{"formula": "rhombohedral ordered In₀.₈Al₀.₂As", "sg": "R3m, rhombohedral", "xc": "HSE06", "mean electron mass [electron masses]": 0.04}
{"formula": "orthorhombic Ca₂Ga₂O₅", "sg": "Fmmm, orthorhombic", "xc": "SCAN+rVV10", "mean electron mass [electron masses]": 0.33}
{"formula": "Ti2Mo2C3N", "sg": "Cmmm", "xc": "BEEF-vdW", "density of states within about 0.2 eV of the Fermi level [states/eV per atom]": 0.370}
{"formula": "orthorhombic MgCdPtO₄", "sg": "Imma, orthorhombic", "xc": "r2SCAN+D3(BJ)-ATM", "mean electron mass [electron masses]": 0.46}
{"formula": "rhombohedral MnMgC₂O₆", "sg": "R3̄, rhombohedral", "xc": "LDA+U", "volume [Å³ per atom]": 9.3}
{"formula": "VNb6In", "sg": "Pm-3", "xc": "SOGGA11", "remark": "without LO-TO splitting", "top optical phonon [cm⁻¹]": 221}
{"formula": "rhombohedral ordered In₀.₈Ga₀.₂As₀.₈Sb₀.₂", "sg": "R3m, rhombohedral", "xc": "SevenNet-l3i5 (machine-learned potential)", "volume [Å³ per atom]": 29.8}
{"formula": "monoclinic Cu2GeS3", "sg": "Cc", "case": "+1% biaxial strain in the (010) plane", "xc": "PET-OMat-S (machine-learned potential)", "energy relative to the unstrained cell [meV/atom]": 1.552, "mean in-plane stress, positive in tension [GPa]": 1.319}
{"formula": "Zn2CdO3", "sg": "Immm", "xc": "r2SCAN", "density [g/cm³]": 7.415, "mean distance to the nearest neighbour [Å]": 2.123, "lattice constant a [Å]": 3.088, "lattice constant b [Å]": 4.500, "lattice constant c [Å]": 9.383, "mean distance from the Zn site to its 6 nearest neighbours [Å]": 2.179}
{"formula": "rhombohedral MgLa₂SiO₆", "sg": "R3̄, rhombohedral", "xc": "r2SCAN+D3(BJ)", "lowest optical phonon at the zone centre (negative if imaginary) [cm⁻¹]": 42.10, "mean electronic relative permittivity": 4.371, "long-wavelength refractive index (mean over directions)": 2.091, "birefringence (extraordinary less ordinary index)": -0.016}
{"formula": "orthorhombic ordered Sn₀.₂Ge₀.₄Si₀.₄", "sg": "Imm2, orthorhombic", "xc": "r2SCAN", "volume [Å³ per atom]": 23.9}
{"formula": "TiVGe", "sg": "I4/mmm", "xc": "LDA", "remark": "doubtful: it includes the strain energy of another functional's geometry", "energy relative to the P4/nmm structure [meV/atom]": 1.64}
{"formula": "rhombohedral Cd₂HgBe₂S₅", "sg": "R3m, rhombohedral", "xc": "HSE06", "volume [Å³ per atom]": 20.8}
{"formula": "tetragonal ordered Hg₀.₂Zn₀.₈S", "sg": "I4̄, tetragonal", "xc": "HLE17", "mean electron mass [electron masses]": 0.24}
{"formula": "orthorhombic CrNbHfN₃", "sg": "Imm2, orthorhombic", "xc": "HSE06", "net moment [μB per atom]": 0.43}
{"formula": "orthorhombic WAlO₄", "sg": "Cmmm, orthorhombic", "xc": "LDA", "density of states within about 0.2 eV of the Fermi level [states/eV per atom]": 0.223}
{"formula": "orthorhombic Ti₃TaNb₂W₃Al₃", "sg": "Imm2, orthorhombic", "case": "(001)-plane biaxial strain: +2%, cell clamped out of plane", "xc": "PBEsol", "lowest optical phonon at the zone centre (negative if imaginary) [cm⁻¹]": 72.21}
{"formula": "LiTlCl2", "sg": "Cmcm", "case": "+3% biaxial strain in the (010) plane", "xc": "PBEsol", "lowest optical phonon at the zone centre (negative if imaginary) [cm⁻¹]": -33.83, "mean electronic relative permittivity": 3.711, "long-wavelength refractive index (mean over directions)": 1.927}
{"formula": "trigonal TaNb₅S₆", "sg": "P3̄1m, trigonal", "case": "(0001) biaxial strain, ε = +2%", "xc": "TM", "volume [Å³ per atom]": 15.6}
{"formula": "Ba3Ca", "sg": "P-6m2", "xc": "PBEsol", "volume [Å³ per atom]": 53.0}
{"formula": "trigonal ordered Ti₀.₅Hf₀.₅SSe", "sg": "P3̄m1, trigonal", "case": "at a pressure of 6 GPa", "xc": "LDA+SOC", "density of states within about 0.2 eV of the Fermi level [states/eV per atom]": 0.224}
{"formula": "orthorhombic Zr₃C", "sg": "Immm, orthorhombic", "xc": "HSEsol", "volume [Å³ per atom]": 18.8}
{"formula": "hexagonal Hf₅Ta", "sg": "P6̄2m, hexagonal", "xc": "OFR2", "energy of formation [eV per atom]": 0.09}
{"formula": "hexagonal Fe₃MgSn₂", "sg": "P6/mmm, hexagonal", "xc": "r2SCAN", "density of states within about 0.2 eV of the Fermi level [states/eV per atom]": 0.624, "spin polarisation near the Fermi level [%]": -58.26, "largest spin moment on one atom [μB]": 2.507}